CrFe3Se4 (chromium iron selenide) (space group P-43m, cubic) by OFR2 (remark: doubtful) => magnetization M 1.00 μB per atom
Ba-Pt-In-Ga compound Ba2Pt4In3Ga (space group P-4m2, tetragonal) by PET-OMat-S (machine-learned potential) (remark: without LO-TO splitting) => highest-frequency Γ mode without LO–TO splitting 167 cm-1